First-principles data

| crystal | system | theory | remark | segregation energy at the most favourable site relative to the corresponding bulk RuAl site, negative if bound [eV] |
|---|---|---|---|---|
| RuAl (CsCl-type) Σ9[1-10](221) STGB with P on Al sites | 1.25 solute atoms per nm² | DFT (r2SCAN) | not checked against measurements | -0.63 |